Simulation summary

Calculations on triclinic WNb2 (No. 2) (on the lattice of WMo2) with DFT (PBEsol) yield a softest optical mode frequency at q = 0 (negative if unstable) of 126.9 cm-1. Calculations on monoclinic Mg2AlGeP (No. 11) with PET-OMAD-S (machine-learned potential) yield a softest optical mode frequency at q = 0 (negative if unstable) of 67.76 cm-1. With DFT (PBEsol), we obtain for tetragonal Pd3CuSn2 (No. 123) a softest optical mode frequency at q = 0 (negative if unstable) of 59.16 cm-1. With DFT (PBEsol), we obtain for tetragonal MgAg2SiSe4 (No. 121) a softest optical mode frequency at q = 0 (negative if unstable) of 33.81 cm-1. With vdW-DF-C09, we obtain for SO2 (P212121) (at 8 GPa) a softest optical mode frequency at q = 0 (negative if unstable) of 105.4 cm-1. With r2SCAN meta-GGA, we obtain for Mg3MoAs4 (Pmn21) a softest optical mode frequency at q = 0 (negative if unstable) of 41.39 cm-1. With r2SCAN meta-GGA, we obtain for BeCdGe2As4 (I-4) (+2% uniaxial strain along [001]) a softest optical mode frequency at q = 0 (negative if unstable) of 71.60 cm-1. With PET-OMat-S (machine-learned potential), we obtain for MoSi2-type AlAu2 a softest optical mode frequency at q = 0 (negative if unstable) of 76.60 cm-1. With CHGNet 0.3.0 (machine-learned potential), we obtain for orthorhombic Hf3BN2 (No. 71) (-0.75% biaxial strain in the (001) plane) a softest optical mode frequency at q = 0 (negative if unstable) of 98.74 cm-1. Calculations on monoclinic RbKZnSn (No. 11) (+1.2% biaxial strain in the (001) plane) with DFT (PBEsol) yield a softest optical mode frequency at q = 0 (negative if unstable) of 43.12 cm-1. With MACE-MPA-0 (machine-learned potential), we obtain for tetragonal IrNi4Zn5 (No. 123) a softest optical mode frequency at q = 0 (negative if unstable) of 64.66 cm-1. Calculations on rhombohedral MgHg6Se5Te2 (No. 160) (-2.4% biaxial strain in the (0001) plane) with r2SCAN meta-GGA yield a softest optical mode frequency at q = 0 (negative if unstable) of 12.71 cm-1. With PET-OMAD-S+D3(BJ) (machine-learned potential), we obtain for orthorhombic In2Ga2AlSb5 (No. 44) a softest optical mode frequency at q = 0 (negative if unstable) of 32.94 cm-1, a direction-averaged lattice contribution to the thermal conductivity at 300 K of 7.332 W/m·K and an average κL at 300 K (isotopically pure) of 7.375 W/m·K. With r2SCAN meta-GGA, we obtain for Ni4CuAgAl6 (C2/m) (on the lattice of Ti4CuAgAl6) a softest optical mode frequency at q = 0 (negative if unstable) of -67.12 cm-1. Calculations on β-Sn (I41/amd) (-3.6% uniaxial strain along [100]) with HSE12s yield a softest optical mode frequency at q = 0 (negative if unstable) of 48.27 cm-1. Calculations on hexagonal YCo3B2 (No. 191) (at 5 GPa) with PET-OMat-S (machine-learned potential) yield a softest optical mode frequency at q = 0 (negative if unstable) of 166.0 cm-1. With BLYP, we obtain for hcp nickel (No. 194) a softest optical mode frequency at q = 0 (negative if unstable) of 108.7 cm-1. With HSE06 hybrid DFT, we obtain for orthorhombic SrLaSi2 (No. 63) a softest optical mode frequency at q = 0 (negative if unstable) of 79.07 cm-1. Calculations on trigonal Ta2TiCo9 (No. 164) with EAM (force field) yield a softest optical mode frequency at q = 0 (negative if unstable) of 91.36 cm-1. Calculations on GeAlSbSe (P3m1) with rVV10 yield a softest optical mode frequency at q = 0 (negative if unstable) of 53.29 cm-1. Calculations on Cd2SeTe (P3m1) with Stillinger-Weber (force field) yield a softest optical mode frequency at q = 0 (negative if unstable) of 40.76 cm-1. Calculations on Rh2Cu3Al3 (P-62m) with SevenNet-l3i5 (machine-learned potential) yield a softest optical mode frequency at q = 0 (negative if unstable) of 39.82 cm-1. With HSE06 hybrid DFT, we obtain for Ru3HgSiGe (I4/mmm) a softest optical mode frequency at q = 0 (negative if unstable) of -67.91 cm-1. Calculations on trigonal In2AlNAs2 (No. 156) with DFT (PBEsol) yield a softest optical mode frequency at q = 0 (negative if unstable) of 45.10 cm-1.